DFT results

compound	case	functional	remark	E_sol (most stable site, vs. free gas, < 0 if bound, median of 5 cells) [eV]
densified vitreous SiO2	one Cl2 molecule	r2SCAN on r2SCAN+rVV10 geometries	not checked against measurements; the glass is a bond-switching model; for the intact gas, which may also react with the glass	0.74
amorphous Si4O5N2 network	one Kr atom	PBE0-D3(BJ) on r2SCAN+rVV10 geometries	not checked against measurements; a learned potential made the glass	0.04
porous organosilicate glass (SiCOH) with a CH3:Si ratio of 2:3 (Si27C18O45H54 model)	one Cl2 molecule	r2SCAN on r2SCAN+rVV10 geometries	not checked against measurements; the glass is a bond-switching model; for the intact gas, which may also react with the glass	-0.20